DFT results

When [Fe(C9H6NO)(H2O)4]²⁺(aq) (octahedral, sextet, ligand bound by 1 phenolic O and 1 ring N; ligand, in any protonation state: 8-hydroxyquinolinate) is calculated with ωB97M-V/SMD//B3LYP-D4 with no outer waters (remark: a ligand is largely a radical, so the oxidation state is only formal), the IAO partial charge of Fe is 1.55 e, the intrinsic atomic orbital charge on the 8-hydroxyquinolinate ligand is 0.05 e, the average H2O ligand charge (IAO) is 0.10 e, the maximum hydrogen IAO charge is 0.439 e and the electron spin population at the iron centre is 3.92.